DFT results

r2SCAN+rVV10 run on CuAl₄ (space group I4/mmm, tetragonal) finished: DOS within ~0.2 eV of EF = 0.321 states/eV per atom